| Formula | Space group | Case | Method | Remark | Result |
|---|---|---|---|---|---|
| OH-terminated m-HfO2(-111) (terminal OH: 2.3 nm⁻², bridging OH: 2.3 nm⁻²) | - | Fe atom (in C4FeO4; bonded to 4 C, and to O of the surface) of the adsorbed product of the step Fe(CO)5 → Fe(CO)4* + CO, adsorbed at an areal density of 0.76/nm² | r²SCAN+rVV10 | the product may have lower forms | shortest bond length Fe-C 1.75 Å; longest bond length Fe-C 1.81 Å; bond length Fe-O (to the surface) 2.06 Å; height above the adsorbate-free surface's top heavy atom 1.6 Å |
| aqueous-phase reaction of H3PO4 with Si(OH)2(OSiH3)(CH2CH2CF3) to form Si(OH)2(CH2CH2CF3)(OP(O)(OH)2) and SiH3(OH) | - | 1 molar in pure water, molecules treated as undissociated, explicit solvent omitted | ωB97M-V/C-PCM//B3LYP-D4 | checked against only a few measurements | Gibbs energy of reaction at 25 °C 10.9 kJ/mol |
| zinc-blende GaAs | F-43m | Zr on Ga's site, charge 0, spin 1/2, about D2 symmetry, nucleus: As with 4 Ga at 2.44 to 2.46 Å, 6.2 Å from the atom with the most spin, mean of 4 alike | PBEsol on HSE06 geometries | the isotropic part lacks core polarization; in a test radical the isotropic part was over 25% off the all-electron value | isotropic ⁷⁵As hyperfine coupling a 9.54 MHz; axial ⁷⁵As hyperfine coupling b (A∥ = a + 2b) 0.72 MHz |
| Mg/Zr co-doped zinc-blende Al0.75Sc0.25N (4.17% Mg and 4.17% Zr, as fractions of cation sites) | - | σ = 0, single SQS configuration, Al32Sc12Zr2Mg2N48 | GGA-PBEsol | not checked against measurements | energy relative to the wurtzite phase 109.5 meV per formula unit |
| α-cristobalite SiO2(101) slab bearing 4.9 single silanols (≡Si-OH) per square nanometer of surface | - | band of the C-C stretch of CH2 bonded to two C (mixed with the bend of CH bonded to two C and Ir; the 4th highest in wavenumber of 4 such; one mode per cell) at the reacting site after the step O-H* + Ir(EtCp)(cod) → O-Ir(cod)* + EtCpH (cod = 1,5-cyclooctadiene), cell area 1.6 nm² | GGA-PBEsol | another conformer than in r2SCAN+rVV10; the product may have lower forms | mean length of the stretching bonds 1.520 Å |
| diamond cubic Si | Fd-3m | substitutional sulfur impurity, neutral defects at 1e20 cm⁻³ | PBEsol (partly with r²SCAN force constants) + T-matrix and Boltzmann transport | the same calculation in r2SCAN missed its lab check; rough, as its electronic state depends on the k-points; the force constants are rough; sensitive to a small gap between the defect's levels | mean phonon-defect scattering rate (1 THz) 0.95 ns⁻¹; mean phonon-defect scattering rate (1.5 THz) 6.4 ns⁻¹; mean phonon-defect scattering rate (2 THz) 34 ns⁻¹; mean phonon-defect scattering rate (3 THz) 190 ns⁻¹; mean phonon-defect scattering rate (4 THz) 100 ns⁻¹; mean phonon-defect scattering rate (6 THz) 120 ns⁻¹ |
| interstitial O near the interface of Al2O3 on cation-terminated In0.5Ga0.5As(001) | - | 0.7 Å into the In0.5Ga0.5As from interface 2, the lower cation-terminated (001) face of In0.5Ga0.5As against Al2O3, bonded to 1 Al + 1 Ga + 1 In at charge 0, bonded to 1 Al + 1 Ga at charge -2 | HISS | one site in one model; one charge is only metastable; the defect moves or rebonds away from this site; the same calculation in HSE06 missed its lab check | transition level above valence band of In0.5Ga0.5As (0/-1) 1.50 eV |
| elementary reaction TiI4(ads) + SiI3(ads) → TiI3(ads) + SiI4(ads) on the Si-terminated (021) surface of C49-TiSi2 in the a < c < b setting | - | - | optB88-vdW//rev-vdW-DF2 | the same calculation in rev-vdW-DF2 missed its lab check; the surface itself rearranges; an adsorbate has partly split; close to its periodic image, so may depend on the cell's size; further bonds break past the saddle; the top lies below the separated reactants or products | activation barrier from the separately adsorbed reactants 0.63 eV |
| ZrO2 | P42/nmc | carbon interstitial | r2SCAN meta-GGA | - | Bader charge of the C atom (defect charge -2) -0.94 e |
| reaction Ir(hfac)(CO)2(g) + 1/4 B2H6(g) → Ir(s) + 1/2 BH2OC(CF3)(CHC(CF3)(O))(g) + 1/2 Hhfac(g) + 2 CO(g) | - | Hhfac: hexafluoroacetylacetone (enol), hfac: hexafluoroacetylacetonate | CCSD(T) with measured sublimation enthalpies | - | reaction enthalpy at 298 K 0.47 eV |
| layered hexagonal (held flat) AlN with Mg on 12.5% of the cation sites and Zr on 12.5% of the cation sites, with the dopants filling adjacent basal planes in turn | - | stress-free, Al36Mg6Zr6N48 cell | r2SCAN meta-GGA | not checked against measurements | energy relative to the wurtzite phase 179.0 meV per formula unit |
| corundum (Al2O3) | - | complex formed by aluminum-site lanthanum and aluminum-site zinc, charge 0, spin 1/2, about C1 symmetry, nucleus: La with 10 O at 2.14 to 3.00 Å, part of the defect, 4.12 Å from the atom with the most spin | HSE06 hybrid DFT | - | net spin on the atom (in its Voronoi cell) 0.026 electrons; net s spin on the atom (in its PAW sphere) 0.002 electrons; net p spin on the atom (in its PAW sphere) 0.016 electrons; net d spin on the atom (in its PAW sphere) 0.008 electrons; net f spin on the atom (in its PAW sphere) 0.002 electrons |
| w-ZnO with 4.17% Hf and 4.17% compensating vacancies on the cation sublattice | - | fully relaxed, one Zn44Hf2O48 SQS, uniform switching through the layered hexagonal (P6_3/mmc) structure | r²SCAN+rVV10 | - | volume per cation site (at the transition state) 22.65 Å³; c/a ratio (at the transition state) 1.311; calculated band gap (at the transition state) 1.33 eV |
| an In dangling bond (backed by two As and one O) near the interface of HfO2 on In-terminated InAs(001) | - | 0.3 Å into the InAs from interface 1, the upper cation-terminated (001) face of InAs against HfO2, total charge 0, reaction: among the atoms of In• + HF, a step that breaks As-In and F-H and forms As-H | r²SCAN+rVV10 | one path at one site in one model; not checked against measurements | energy of the initial state relative to the neutral dangling bond alone and HF in the gas -0.37 eV; energy of the final state relative to the neutral dangling bond alone and HF in the gas -0.75 eV |
| Mo(PF3)6 adsorbed on Si-terminated Mo5Si3(110) | - | - | optB88-vdW//rev-vdW-DF2 | the same calculation in rev-vdW-DF2 missed its lab check on binding energies | harmonic free energy of adsorption at 10 Pa (200 °C) 0.70 eV; harmonic free energy of adsorption at 10 Pa (300 °C) 0.98 eV; harmonic free energy of adsorption at 10 Pa (400 °C) 1.25 eV |
| gas-phase conversion of WH3F3 to WH4F2 via protonolysis by H2 with release of HF | - | - | transition-state theory with Eckart tunneling on r²SCAN-D4//ωB97X-D3(BJ) | the same calculation in ωB97M-V missed its lab check on rates | log10 of the rate constant in cm³ molecule⁻¹ s⁻¹ (100 °C, high-pressure limit) -28.2; log10 of the rate constant in cm³ molecule⁻¹ s⁻¹ (200 °C, high-pressure limit) -24.8; log10 of the rate constant in cm³ molecule⁻¹ s⁻¹ (300 °C, high-pressure limit) -22.6; log10 of the rate constant in cm³ molecule⁻¹ s⁻¹ (400 °C, high-pressure limit) -21.0 |